DFT results

crystal & symmetry & system & functional & remark & result \\
\hline
intermetallic Pd$_2$AuSn$_4$ (10$\bar{1}$1) surface & R$\bar{3}$m, No. 166 & 11.2-Å-thick slab & MS-PBEl & doubtful: it includes the strain energy of another functional's geometry & γ$_{surf}$ 0.65 J/m^2 \\
Zn$_2$TiO$_4$ (dizinc titanate) & Fd$\bar{3}$m, No. 227 & neutral titanium on the zinc site, vs. pure elements, 28 atoms/cell & PET-OMat-S (machine-learned potential) & - & energy of formation -2.08 eV \\
intermetallic YGa$_6$ (101) surface & P4/nbm, No. 125 & 9.2-Å-thick slab & DFT-HSE06 & - & work function Φ 4.30 eV \\
Zr$_4$SeS$_3$ & I4mm, No. 107 & - & GFN1-xTB (tight binding) & - & mean density of states in a window of roughly ±0.4 eV centred on E$_F$ 3.360 states/eV per atom \\
intermetallic VRh$_2$Ga & P4/mmm, No. 123 & neutral gallium on the rhodium site, vs. pure elements, 32 atoms/cell & AM05 & doubtful: it includes the strain energy of another functional's geometry & energy of formation 1.02 eV \\
CSiO$_4$ & P2$_1$, No. 4 & neutral oxygen vacancy (site 3 of 4), vs. pure elements, 24 atoms/cell & MS2 & doubtful: it includes the strain energy of another functional's geometry & energy of formation 4.89 eV \\
indium gallium selenide InGa$_3$Se$_4$ & P6$_3$mc, No. 186 & cadmium-for-gallium substitution (site 3 of 3), sublattice concentration 1/18 & HSE06+D3(BJ) & doubtful & net spin magnetization integrated over the cell 1 μ_B \\
Zn$_3$MgSSe$_3$ (010) surface & Cm, No. 8 & 6.0-Å-thick slab & DFT-HSE06 & - & calculated direct band gap 3.437 eV \\